oxygen on a monolayer of Tc on Pt(111) by BEEF-vdW (VASP) → O adsorption energy at 1/4 ML -3.53 eV, O adsorption energy from 1/4 to 1/2 ML -3.24 eV, O adsorption energy from 1/2 to 1 ML -2.86 eV, change in work function at 1/4 ML 0.0076 eV, upright O vibration at 1/4 ML 449 cm⁻¹
a Σ3(112) grain boundary in Mo with C in hole 2 by PET-MAD (a learned potential) → segregation energy per defect -1.33 eV, boundary energy -1.17 J/m², excess volume 0.456 Å
(10-12) ruthenium grain boundary doped with O interstitially in void 1 and substitutionally on the loosely packed Ru site by PET-MAD (a learned potential, grain ang: 18, relaxed ang: 13) → segregation energy per defect -1.16 eV, boundary energy -1.43 J/m², excess volume 1.13 Å
N migration along Si⁴⁺-O-Si⁴⁺ in amorphous SiO2 (model A, across site 1, Si-O-Si angle 119°) by r2SCAN (VASP, relaxed, arrangements: 3, test path: True) → energy change in the hop 0.056 eV, migration barrier 0.835 eV
a Σ5(310) grain boundary in Rh with O in hole 1 by r²SCAN → excess volume 0.580 Å, specific resistance 0.4654 fΩ m²
Si/amorphous Ti0.50Si0.50 interface (sample 4) with In in place of Si at site 4 of layer 2 (neighboring atoms: 1 Ti and 4 Si) by HSE06 + SOC → segregation energy from the bulk -1.25 eV, shift of the electron barrier 0.251 eV
Sb diffusion step along Si³⁺-O-Si³⁺ in SiO2/Si(001) interface model B (across site 6, Si-O-Si bond angle of 137°) by PET-MAD (a learned potential) → energy change in the hop 0.392 eV, migration barrier 0.444 eV
aluminum dopant occupying germanium site 4 in atomic plane 2, surrounded by 1 Ti, 3 Ge and 1 Si atoms, in sample 4 of the interface between Si0.5Ge0.5 and amorphous Ti0.33(Si,Ge)0.67 by a tunnelling model on HSE06 (VASP, unrelaxed) → log10 of the contact resistivity in Ω cm² -9.00
a Σ11(113) grain boundary in Cu with its tight atom taken out, in a 2-fold cell by r2SCAN (VASP, on a learned potential's structure, mesh ang: 40) → segregation energy per defect -0.0337 eV, boundary energy 1.21 J/m²
Si-doped W Σ9(114) GB (configuration 2, dopant in place of the host atom with large free volume) by r2SCAN (VASP, on a learned potential's structure, coarse mesh) → segregation energy per defect -0.256 eV
Σ = 13 (510) boundary in molybdenum by LDA (CP2K, on a learned potential's structure) → specific resistance 0.5467 fΩ m²
O/Ir(111) at +8% strain by PET-MAD (a learned potential) → O adsorption energy at 1/4 ML -3.75 eV, O adsorption energy from 1/4 to 1/2 ML -2.72 eV, O adsorption energy from 1/2 to 1 ML -1.78 eV, upright O vibration at 1/4 ML 380 cm⁻¹
P for Si in plane 3 (site 1, with 4 Si as neighbours) at a contact of amorphous Ti0.33Si0.67 on Si, sample 4 by r²SCAN → volume added by the dopant -3.43 Å³, energy left once the dopant is taken out 5e-05 eV, volume change left once the dopant is taken out, in size 0.24 Å³
oxygen on the (110) face of tungsten after a 50-langmuir dose of O2 at 350 K by kinetic Monte Carlo on the mean of r2SCAN and BEEF-vdW → oxygen coverage 0.89 ML
Σ5 (310) grain boundary in copper with oxygen replacing the host atom at the spacious site by PET-MAD (a learned potential) → segregation energy per defect -0.595 eV, boundary energy 0.473 J/m², excess volume 1.08 Å
oxygen on a monolayer of Al on Ni(111) by PET-MAD (a learned potential) → O adsorption energy at 1/4 ML -4.79 eV, O adsorption energy from 1/4 to 1/2 ML -4.47 eV, O adsorption energy from 1/2 to 1 ML -3.94 eV, upright O vibration at 1/4 ML 475 cm⁻¹
O* on the Os(0001)-supported Rh monolayer by r2SCAN (our DFT code) → O adsorption energy at 1/4 ML -1.98 eV, O adsorption energy from 1/4 to 1/2 ML -1.48 eV, O adsorption energy from 1/2 to 1 ML -0.542 eV, change in work function at 1/4 ML 0.59 eV, upright O vibration at 1/4 ML 440 cm⁻¹
chemisorbed O on 1 ML of Pt on Ag-covered Ti(0001) strained by -2% by PET-MAD (a learned potential) → O adsorption energy at 1/4 ML -2.37 eV, O adsorption energy from 1/4 to 1/2 ML -1.45 eV, O adsorption energy from 1/2 to 1 ML 0.0262 eV, upright O vibration at 1/4 ML 388 cm⁻¹
oxygen on a monolayer of Tc on Au(111) by HSE06 (VASP) → O adsorption energy at 1/4 ML -4.80 eV
oxygen on a monolayer of Fe on Cu(111) by PET-MAD (a learned potential) → O adsorption energy at 1/4 ML -5.22 eV, O adsorption energy from 1/4 to 1/2 ML -4.56 eV, O adsorption energy from 1/2 to 1 ML -3.30 eV, upright O vibration at 1/4 ML 523 cm⁻¹
a Σ11(113) grain boundary in Cu with S for its tight atom, in a 2-fold cell by PET-MAD (a learned potential) → segregation energy per defect 0.0428 eV, excess volume 0.824 Å
(10-12) grain boundary in Ru with interstitial C at site 3 by r2SCAN (VASP, on a learned potential's structure, mesh ang: 32) → segregation energy per defect -0.0828 eV
As for Ge in the film (site 3, with 1 Ti and 3 Ge as neighbours) at a contact of amorphous Ti0.50(Si,Ge)0.50 on Si0.5Ge0.5, sample 11 by a tunnelling model on HSE06 + SOC → log10 of the contact resistivity in Ω cm² -8.54
silicon contacted by amorphous Ti0.33Si0.67 (sample 2) with Se in place of Si at site 1 of plane 1 (4 neighboring Si atoms) by r2SCAN (VASP, relaxed) → segregation energy from the bulk -1.52 eV, shift of the electron barrier -0.364 eV, volume added by the dopant 8.91 Å³